Simulation summary

compound, space group, case, method, remark, result, observed
ZrSi2-type hafnium digermanide, -, (010) plane strained biaxially by -3%, vdW-DF3-opt1, -, calculated energy band gap 0.0 eV, "unstrained HfGe2 (Cmcm): band gap 0 eV (a metal, no gap)"
SnGe3Se3Te, Pm, -, rVV10, doubtful, me* 0.24 m_e, -
Rb3NbSeTe3, R3m, -2.4% biaxial strain in the (0001) plane, r²SCAN, -, lowest Γ-point phonon frequency excluding acoustic modes (imaginary reported as negative) 39.18 cm^-1; direction-averaged optical dielectric constant 4.624; polarization-averaged long-wavelength refractive index 2.150, -
orthorhombic FeI4, "Cmmm, no. 65", -, LDA, -, mean atomic volume 29 Å³ per atom, -
monoclinic In4Co6VMn, "C2/m, no. 12", -, GGA-PBEsol, -, lowest Γ-point phonon frequency excluding acoustic modes (imaginary reported as negative) 69.90 cm^-1, -
AgCd2AlSe4, I-42m, -, GGA-PBEsol, -, K0 56 GPa, -
LiBa2AgP2, P-6m2, -, GGA-PBEsol, doubtful, static εr 26, -
tetragonal ZnCdMg2Se4, "P-4m2, no. 115", (110) plane strained biaxially by -2%, GGA-PBEsol, without LO-TO splitting, maximum zone-center phonon frequency (no LO-TO splitting) 327 cm^-1, -
Cu3Co, R-3m, -, PET-OMat-S (machine-learned potential), -, mean atomic volume 12 Å³ per atom, -
orthorhombic MgCaSrAs2, "Cmc2_1, no. 36", -, r²SCAN+D3(BJ)-ATM, doubtful: it includes the strain energy of another functional's geometry, E_form -1.3 eV/atom, -
hexagonal CuIn, "P6_3/mmc, no. 194", -, HSE, -, calculated energy band gap 0.0 eV, -
monoclinic Mg10ZrHf, "C2/m, no. 12", -, HSE, -, calculated energy band gap 0.0 eV, -
rhombohedral ZnMg6O7, "R-3m, no. 166", pressure: 8 GPa, HSE, -, calculated lowest direct bandgap 5.752 eV, -
rhombohedral Zr2Pt2GePb, "R3m, no. 160", -, SevenNet-0 (machine-learned potential), without LO-TO splitting, maximum zone-center phonon frequency (no LO-TO splitting) 193 cm^-1, -
TaWN, P31m, on the lattice of TaNbN, rSCAN, -, density of states within about 0.2 eV of the Fermi energy 0.451 states/eV per atom, -
tetragonal MoNbTi3Ge3, "P4mm, no. 99", -, HSE12s, -, density of states within about 0.2 eV of the Fermi energy 0.309 states/eV per atom; spin polarisation near the Fermi level 13.08 %; highest spin moment of any atom 0.897 μB, -
Hf2ZrTiN2, Amm2, -, PET-MAD-S 1.6 (machine-learned potential), without LO-TO splitting, maximum zone-center phonon frequency (no LO-TO splitting) 579 cm^-1, -
tetragonal CuNb4Sc, "P4/mmm, no. 123", -, rVV10, -, calculated energy band gap 0.0 eV, -
trigonal SnMoSSe3, "P3m1, no. 156", -, rVV10, -, lowest Γ-point phonon frequency excluding acoustic modes (imaginary reported as negative) 21.60 cm^-1, -
tetragonal In4CuNi, "P4/mmm, no. 123", -, GGA-PBEsol, without LO-TO splitting, maximum zone-center phonon frequency (no LO-TO splitting) 192 cm^-1, -
monoclinic Cd3Ca2Se4Te, "Cm, no. 8", -, r²SCAN, -, mean atomic volume 25 Å³ per atom, -
orthorhombic AlPd2, "Cmc2_1, no. 36", -, r²SCAN, -, mass density 8.864 g/cm3; average distance from each atom to its closest neighbor 2.531 Å; lattice parameter a 2.886 Å; unit-cell parameter b 9.397 Å; c 6.626 Å; mean distance between the Pd site and its first-shell neighbors 2.728 Å, AlPd2 (Pnma): density 9.339 g/cm³ (X-ray)
rhombohedral Hg4S2SeTe, "R3m, no. 160", -, PET-MAD-S 1.6 (machine-learned potential), -, G_VRH 13.14 GPa; polycrystalline Young's modulus (Hill) 35.98 GPa; C11 68.62 GPa; C12 36.19 GPa; C13 31.76 GPa; C33 76.67 GPa, -
orthorhombic InZn2PdBa, "Imm2, no. 44", pressure: 2 GPa, rev-vdW-DF2, -, density of states within about 0.2 eV of the Fermi energy 0.551 states/eV per atom, -
monoclinic Sn4Ni3, "C2/m, no. 12", "+2.4% shear, axes [010] and [100]", BLYP, -, density of states within about 0.2 eV of the Fermi energy 0.425 states/eV per atom, -
AgBeAs, P63/mmc, -, PET-MAD-S 1.6 (machine-learned potential), -, lowest Γ-point phonon frequency excluding acoustic modes (imaginary reported as negative) -61.52 cm^-1, -
ZrS2Br2, C2/m, -, LDA, -, mean atomic volume 24 Å³ per atom, -
tetragonal Al4GaN2P3, "I-4m2, no. 119", -, GGA-PBEsol, -, C44 76.34 GPa; Poisson's ratio from the Hill-averaged bulk and shear moduli 0.281; empirical Vickers hardness estimate 8.853 GPa; polycrystalline longitudinal elastic wave velocity vl 7.804 km/s; vt (polycrystal) 4.307 km/s; elastic Debye temperature θD 570.8 K, -
trigonal Cu2SrF6, "P-31m, no. 162", -, GGA-PBEsol, -, net magnetic moment μ 0.2 μB/atom, -
orthorhombic AgPS, "Pnma, no. 62", -, PET-OMat-S (machine-learned potential), -, E_form -0.1 eV/atom, -
cubic Cu2ZrY, "Fm-3m, no. 225", -, SevenNet-l3i5 (machine-learned potential), -, polycrystalline longitudinal elastic wave velocity vl 4.262 km/s; vt (polycrystal) 1.958 km/s; elastic Debye temperature θD 245.8 K, -
tetragonal ZnAgIn2, "P4mm, no. 99", -, AM05, -, mean atomic volume 20 Å³ per atom, -